Computed values

formula, symmetry, case, functional, remark, result
Y2SeTe2, No. 187, -, DFT (PBE), -, hole effective mass (harmonic mean over directions) 0.222 m_0; Hill shear modulus 13.49 GPa; E_Hill 36.75 GPa; elastic tensor component C11 68.31 GPa; elastic tensor component C12 54.34 GPa
Cs5RbCl6, No. 10, -, AM05, doubtful, hole effective mass (harmonic mean over directions) 1.529 m_0
calcite-type GaBO3, R-3c, -0.5% uniaxial strain along [1-100], DFT (LDA), doubtful, hole effective mass (harmonic mean over directions) 1.394 m_0
Sc2In3AlN6, Pm, "+2% uniaxial strain along [100], other dimensions held", DFT (r2SCAN), doubtful, hole effective mass (harmonic mean over directions) 0.777 m_0
TaSb2PO10, No. 38, -, DFT (PBE), doubtful, hole effective mass (harmonic mean over directions) 2.240 m_0
BaFCl, No. 129, (100) in-plane biaxial strain of -1.5%, GLLB-SC, -, hole effective mass (harmonic mean over directions) 1.816 m_0
HfGeSi2O8, No. 47, -, DFT (PBEsol), -, hole effective mass (harmonic mean over directions) 1.796 m_0; Hill shear modulus 137.3 GPa; E_Hill 347.9 GPa; ν_H 0.267; longitudinal sound velocity v_l (polycrystalline) 8.258 km s⁻¹
SnGeSi2O8, P3, "+2.4% biaxial strain in the (0001) plane, other dimensions held", GLLB-SC, doubtful, hole effective mass (harmonic mean over directions) 3.634 m_0
Pb2HfZrO6, Fm-3m, -, DFT (r2SCAN), doubtful, hole effective mass (harmonic mean over directions) 0.767 m_0
GaAl5As6, No. 25, -, DFT (PBEsol), -, hole effective mass (harmonic mean over directions) 0.207 m_0
ilmenite-type LiNbO3, R-3, -, DFT (r2SCAN), -, hole effective mass (harmonic mean over directions) 1.770 m_0
SnPtS2Se2, No. 164, -, PBE+D3(BJ), doubtful: the gap is so narrow that the bands may be inverted, hole effective mass (harmonic mean over directions) 0.782 m_0